DFT results

monoclinic Ga2Ti5 (space group #12)
functional: PET-OMat-S (machine-learned potential)
shear modulus (Hill average): 57.22 GPa
Young's modulus (Hill average): 146.7 GPa
Poisson's ratio (Hill average): 0.282
longitudinal speed of sound in a polycrystal: 5.862 km/s
transverse speed of sound in a polycrystal: 3.232 km/s
elastic Debye temperature: 422.0 K

Ba4N2BrI (space group R-3m)
functional: MACE-MPA-0 (machine-learned potential)
shear modulus (Hill average): 14.99 GPa
Young's modulus (Hill average): 39.61 GPa
elastic constant C11: 54.12 GPa
elastic constant C12: 31.69 GPa
elastic constant C13: 24.33 GPa
elastic constant C33: 62.40 GPa

hexagonal AlMnNb (space group #194)
functional: r²SCAN
remark: doubtful
shear modulus (Hill average): 70.45 GPa
Young's modulus (Hill average): 177.9 GPa
elastic constant C11: 253.6 GPa
elastic constant C12: 87.94 GPa
elastic constant C13: 56.19 GPa
elastic constant C33: 222.5 GPa

tetragonal Ag3Ga2Te6Tl (space group #82)
functional: PET-OMAD-S (machine-learned potential)
shear modulus (Hill average): 15.43 GPa
Young's modulus (Hill average): 41.52 GPa
elastic constant C11: 58.22 GPa
elastic constant C12: 38.10 GPa
elastic constant C13: 38.64 GPa
elastic constant C33: 55.10 GPa

hexagonal MoN2Zr (space group #187)
functional: MACE-MPA-0 (machine-learned potential)
remark: doubtful: it relaxed to a cell whose proportions differ from the given one's by over 8%
shear modulus (Hill average): 88.76 GPa
Young's modulus (Hill average): 235.0 GPa
elastic constant C11: 383.1 GPa
elastic constant C12: 214.6 GPa
elastic constant C13: 170.6 GPa
elastic constant C33: 228.3 GPa

tetragonal InPPd2Zr2 (space group #122)
functional: PET-OMAD-S (machine-learned potential)
shear modulus (Hill average): 47.34 GPa
Young's modulus (Hill average): 126.8 GPa
elastic constant C11: 183.6 GPa
elastic constant C12: 102.5 GPa
elastic constant C13: 108.3 GPa
elastic constant C33: 181.3 GPa

rhombohedral Co3MnY2 (space group #166)
functional: PET-OMat-S (machine-learned potential)
shear modulus (Hill average): 39.11 GPa
Young's modulus (Hill average): 104.1 GPa
elastic constant C11: 155.9 GPa
elastic constant C12: 71.23 GPa
elastic constant C13: 71.62 GPa
elastic constant C33: 184.4 GPa

KCrF2Cl2 (space group P4/mmm)
functional: MACE-MPA-0 (machine-learned potential)
remark: not the ground state
shear modulus (Hill average): 24.46 GPa
Young's modulus (Hill average): 61.84 GPa
elastic constant C11: 118.7 GPa
elastic constant C12: 9.95 GPa
elastic constant C13: 10.74 GPa
elastic constant C33: 95.11 GPa

orthorhombic ordered In0.4Ga0.6As0.4P0.6 (space group #44)
functional: SevenNet-0 (machine-learned potential)
shear modulus (Hill average): 26.28 GPa
Young's modulus (Hill average): 68.91 GPa
Poisson's ratio (Hill average): 0.311
Vickers hardness (empirical estimate): 3.968 GPa
longitudinal speed of sound in a polycrystal: 4.507 km/s
transverse speed of sound in a polycrystal: 2.360 km/s

monoclinic Cu7Ni3 (space group #8)
functional: EAM (force field)
shear modulus (Hill average): 56.17 GPa
Young's modulus (Hill average): 148.1 GPa
Poisson's ratio (Hill average): 0.318
longitudinal speed of sound in a polycrystal: 4.894 km/s
transverse speed of sound in a polycrystal: 2.529 km/s
elastic Debye temperature: 370.9 K

orthorhombic Ba3SeSi (space group #74)
functional: GGA-PBEsol
shear modulus (Hill average): 8.52 GPa
Young's modulus (Hill average): 23.05 GPa
Poisson's ratio (Hill average): 0.353
longitudinal speed of sound in a polycrystal: 3.008 km/s
transverse speed of sound in a polycrystal: 1.433 km/s

Nb4Mo2Si3Ge (space group Immm)
functional: PET-OMat-S (machine-learned potential)
shear modulus (Hill average): 104.4 GPa
Young's modulus (Hill average): 265.5 GPa
highest zone-centre vibration of the computed cell: 458.5 cm⁻¹
energy relative to the Amm2 order: -1.118 meV/atom
Poisson's ratio (Hill average): 0.272
longitudinal speed of sound in a polycrystal: 6.632 km/s

tetragonal AlCa5Pb4 (space group #123)
functional: PET-OMAD-S (machine-learned potential)
shear modulus (Hill average): 12.65 GPa
Young's modulus (Hill average): 33.77 GPa
elastic constant C11: 42.53 GPa
elastic constant C12: 25.51 GPa
elastic constant C13: 32.44 GPa
elastic constant C33: 43.17 GPa

tetragonal LiPt3Sb4Sr2 (space group #115)
functional: PET-OMat-S (machine-learned potential)
shear modulus (Hill average): 16.70 GPa
Young's modulus (Hill average): 46.46 GPa
elastic constant C11: 97.37 GPa
elastic constant C12: 48.61 GPa
elastic constant C13: 61.79 GPa
elastic constant C33: 106.7 GPa

Hf3Zr2Co2 (space group C2/m)
functional: SevenNet-0 (machine-learned potential)
shear modulus (Hill average): 17.60 GPa
Young's modulus (Hill average): 50.18 GPa
Poisson's ratio (Hill average): 0.426
longitudinal speed of sound in a polycrystal: 3.605 km/s
transverse speed of sound in a polycrystal: 1.297 km/s
elastic Debye temperature: 164.5 K

monoclinic Hf4MoN4V (space group #8)
functional: MACE-MPA-0 (machine-learned potential)
shear modulus (Hill average): 115.9 GPa
Young's modulus (Hill average): 299.8 GPa
Poisson's ratio (Hill average): 0.294
longitudinal speed of sound in a polycrystal: 5.776 km/s
transverse speed of sound in a polycrystal: 3.122 km/s
elastic Debye temperature: 443.4 K

cubic AuMn4Tb (space group #216)
functional: PET-OMat-S (machine-learned potential)
remark: not the ground state
shear modulus (Hill average): 13.44 GPa
Young's modulus (Hill average): 38.45 GPa
elastic constant C11: 147.6 GPa
elastic constant C12: 64.24 GPa
elastic constant C44: 4.75 GPa
Poisson's ratio (Hill average): 0.430

monoclinic ordered Nb0.5Ta1.5C (space group #12)
functional: PET-MAD-S 1.6 (machine-learned potential)
shear modulus (Hill average): 103.5 GPa
Young's modulus (Hill average): 271.7 GPa
Poisson's ratio (Hill average): 0.312
longitudinal speed of sound in a polycrystal: 5.371 km/s
transverse speed of sound in a polycrystal: 2.806 km/s
elastic Debye temperature: 388.8 K

monoclinic C28H10F8Te4 (space group #14)
functional: rVV10
shear modulus (Hill average): 4.21 GPa
Young's modulus (Hill average): 11.62 GPa
Poisson's ratio (Hill average): 0.378

orthorhombic Cl2H5N (space group #44)
functional: vdW-DF2
shear modulus (Hill average): 4.99 GPa
Young's modulus (Hill average): 13.56 GPa
Poisson's ratio (Hill average): 0.359

RhPt8 (space group I4/mmm)
functional: MACE-MPA-0 (machine-learned potential)
shear modulus (Hill average): 59.50 GPa
Young's modulus (Hill average): 165.3 GPa
elastic constant C11: 340.9 GPa
elastic constant C12: 183.0 GPa
elastic constant C13: 220.1 GPa
elastic constant C33: 299.9 GPa

tetragonal Hg2LiMg3 (space group #123)
functional: PET-OMat-S (machine-learned potential)
shear modulus (Hill average): 15.34 GPa
Young's modulus (Hill average): 40.43 GPa
elastic constant C11: 47.08 GPa
elastic constant C12: 33.89 GPa
elastic constant C13: 28.92 GPa
elastic constant C33: 56.12 GPa

tetragonal Co4Cu5 (space group #139)
functional: SevenNet-0 (machine-learned potential)
shear modulus (Hill average): 47.85 GPa
Young's modulus (Hill average): 131.7 GPa
elastic constant C11: 251.9 GPa
elastic constant C12: 117.5 GPa
elastic constant C13: 159.9 GPa
elastic constant C33: 224.1 GPa

tetragonal GeSc5Te4 (space group #87)
functional: PET-MAD-S 1.6 (machine-learned potential)
shear modulus (Hill average): 34.59 GPa
Young's modulus (Hill average): 87.71 GPa
elastic constant C11: 120.0 GPa
elastic constant C12: 37.65 GPa
elastic constant C13: 24.57 GPa
elastic constant C33: 154.9 GPa